DFT results

We ran PBE on high quartz (SiO₂) (+3% biaxial (112̄0) strain at constant perpendicular cell length) and found that its mean in-plane stress (negative in compression) is 8.421 GPa.

We ran PBEsol on Ge3Si [Cm] (+3% biaxial strain in the (001) plane) and found that its mean in-plane stress (negative in compression) is 4.119 GPa.

When tetragonal SrHfO₃ (ε_biax = -2.4% in the (001) plane) is calculated with PBE, the mean in-plane stress (negative in compression) is -7.702 GPa.

We ran PBEsol on gamma-Si₃N₄ (+1.6% biaxial (001) strain at constant perpendicular cell length) and found that its mean in-plane stress (negative in compression) is 10.79 GPa.

We ran rev-vdW-DF2 on Al₃B₅N₈ [C2] (ε_biax = +3% in the (100) plane) and found that its mean in-plane stress (negative in compression) is 17.89 GPa.

When Sn4SeTe3 [P4/mmm] (-3% biaxial strain in the (001) plane) is calculated with PBE, the mean in-plane stress (negative in compression) is -4.287 GPa.

When HfGeTi₂O₈ [P2] (+2.4% biaxial (001) strain at constant perpendicular cell length) is calculated with r2SCAN, the mean in-plane stress (negative in compression) is 10.32 GPa.

We ran PBE on CoAsP [P2₁] (ε_biax = -3.6% in the (001) plane) (remark: doubtful) and found that its mean in-plane stress (negative in compression) is -13.90 GPa.

When SnZnS₂ [R3m] (ε_biax = +2.4% in the (0001) plane) is calculated with rev-vdW-DF2 (remark: doubtful), the mean in-plane stress (negative in compression) is 2.393 GPa.

We ran r2SCAN on Zr₂TiGeO₈ [Cm] (ε_biax = +3% in the (100) plane) and found that its mean in-plane stress (negative in compression) is 5.619 GPa.

We ran PBE on In2O3 [Pbcn] (-1.5% biaxial strain in the (100) plane, other dimensions held) and found that its mean in-plane stress (negative in compression) is -5.815 GPa.

When SrTiO₃ [R3m] (ε_biax = +2.25% in the (112̄0) plane) is calculated with PBE, the mean in-plane stress (negative in compression) is 5.175 GPa.